Simulation summary

Within rev-vdW-DF2 on r²SCAN+rVV10 geometries, free-standing monolayer h-BN with one H-functionalized pore (six-atom ring vacancy, one H at each of the 6 rim sites) and a single CO molecule on the sheet (remark: r2SCAN+rVV10 missed its lab check on the few such cases measured) is found to have an adsorption energy (in its physisorption well on the way out, negative if bound) of -0.115 eV and an adsorption energy (in its physisorption well on the way in, negative if bound) of -0.105 eV.